| Crystal | Case | Functional | Remark | Result |
|---|---|---|---|---|
| amorphous SiO2 on amorphous InGaZnO4 | Ga atom (bonded to 4 O at 1.80 to 2.03 Å; 2.8 Å from the defect's centre; 3.5 Å into the amorphous InGaZnO4 from the interface) at an O vacancy with 2 N in place of 2 O beside it (charge +5; spin moment 1 μB; 1.4 Å into the amorphous InGaZnO4 from the interface) in a stack | HSE06 ΔSCF | atoms' shifts narrowly missed their lab check; one small model of the interface; the mean of any spin-split line; includes a wider rearrangement of the stack; an unsure alignment; atoms move off their sites; the defect has rebonded away from its first site | Ga 2p chemical shift relative to the same atom in the absence of the defect 1.50 eV |
| the intermediate in the aqueous cleavage of the Si-O bond of Si(OH)-O at a corner of the cage Si4O6, whose other corners bear H (a cluster model of SiO2) by water (helped by H3PO4) | 3 further explicit waters, etchant at 1 mol/L, associative path; at this point: adduct | ωB97M-V/SMD//B3LYP-D4 | - | Si-O Wiberg bond order (bond to the leaving group) 0.61; IAO partial charge of the central Si 1.87 e; IAO atomic charge on the departing O atom -1.00 e |
| NH-terminated TiN(111) (1 ML of NH on the sites of the next N layer) | Ti atom (in F3Ti; bonded to 3 F, and to N of the surface) of the adsorbed product of the step N-H* + TiF4 → N-TiF3* + HF, adsorbate coverage of 1.08 per nm² | r2SCAN ΔSCF on r2SCAN+rVV10 geometries | its lab check passed, but had no case like this; an idealized termination; its calibration, in a metal, may not carry over; the product may have lower forms; less sure for a transition metal in a compound | E_B(Ti 2p3/2) (E_F = 0, calibrated to one experimental line) 456.37 eV |
| In/W co-substituted anatase TiO2 with 2 In and 1 W on the Ti sublattice per 16 f.u. | lowest-energy configuration in the search, zero-stress geometry, symmetry C2, a ≤ b along the parent anatase axes, single-domain crystal at constant strain, 0 K | LDA | the same calculation in r2SCAN+rVV10 missed its lab check; the cell is polar, so this may be a frozen ferroelectric's response | average static dielectric constant 66.6; static dielectric constant ε_0 in the a direction 88.3; static dielectric tensor component ε_bb 88.3; static dielectric constant along c 23.1 |
| sapphire (aluminum oxide) | copper interstitial complexed with nitrogen substituting for oxygen, charge -1, spin 1/2, about C1 symmetry, nucleus: O with 4 Al at 1.81 to 2.08 Å and 1 Cu at 2.29 Å, 2.08 Å from the atom with the most spin | HSE06 | this charge is never the stable one | site-projected net spin of p character (PAW sphere) 0.061 electrons |
| the gas-phase ion-pair formation e⁻ + SbCl2(OiPr) → SbCl2⁻ + OiPr⁺ (rearranged) + e⁻ | - | B2GP-PLYP-D3(BJ)//ωB97X-D3(BJ) | not checked against measurements; a ground state's spin is unsure | 0 K thermochemical limit for the reaction 7.04 eV |
| a free-standing (110) film of 6 cation layers cut from rutile (P42/mnm) TiO2 | 2×1 cell, bare, doped with 1 La for Ti and 1 interstitial H per 38 Å² cell, dopants in the outermost cation layer | LDA on r2SCAN+rVV10 geometries | not checked against measurements | solution energy (taking up hexagonal La2O3 and H2O and giving off rutile TiO2) -0.554 eV per La; change in the vacuum level difference across the slab relative to the undoped slab (surface closer to the dopants minus surface farther away) -2.62 eV |
| BAs (F-43m) with Te on 3.12% of the As sites (1.1×10²¹ cm⁻³) | periodic array of neutral dopants, at the undoped r2SCAN lattice, no spin-orbit coupling | TASK on r2SCAN geometries | not checked against measurements | doped-to-undoped band velocity ratio at the Fermi surface, corrected for supercell band folding 0.99; unfolded spectral weight at the Fermi wave vector k_F 96 %; projection of the band onto Te atoms at the Fermi surface 7.2 %; projected weight of the undoped band on the atom to be replaced, at the Fermi surface 1.8 % |